DFT results

At the GGA-PBEsol level, Ba2SnTiO6 [Fm-3m] (-1% uniaxial strain along [001]) shows a density of 6.706 g/cm³, a mean distance to the nearest neighbour of 2.158 Å, a shortest distance from Sn to its first shell of neighbours of 2.062 Å, a longest distance from Sn to its first shell of neighbours of 2.087 Å and a mean transverse strain of 0.260 %. According to GGA-PBEsol, BaTiGa4 [P6/mmm, hexagonal] has a volume of 21 Å³ per atom.